{"formula": "cubic yttrium sesquioxide", "case": "Bi_Y, charge +1, spin 1/2, on the Y site with 6 O at a mean 2.28 Å, about S6 symmetry, nucleus: Bi with 6 O at 2.25 to 2.26 Å, part of the defect and with the most spin", "xc": "hybrid DFT (HSE06)", "remark": "this charge is never the stable one; the isotropic part lacks core polarization", "isotropic ²⁰⁹Bi hyperfine coupling a [MHz]": 26647, "axial ²⁰⁹Bi hyperfine coupling b (A∥ = a + 2b) [MHz]": 2.67}
{"formula": "β-trisilicon tetranitride", "sg": "#176", "case": "Bi_Si, charge -2, spin 1/2, about Cs symmetry, nucleus: Bi with 4 N at 2.17 to 2.55 Å, part of the defect and with the most spin", "xc": "PBEsol on HSE06 geometries", "remark": "the isotropic part lacks core polarization", "isotropic ²⁰⁹Bi hyperfine coupling a [MHz]": -1152, "axial ²⁰⁹Bi hyperfine coupling b (A∥ = a + 2b) [MHz]": 619}